DFT results

Cs2O4RbTc (space group I-42m, No. 121) | DFT-PBEsol (remark: doubtful: the cell and its end members may not have kept one structure) | mixing energy relative to Cs3TcO4 and Rb3TcO4 in the I-42m structure: 12.22 meV atom⁻¹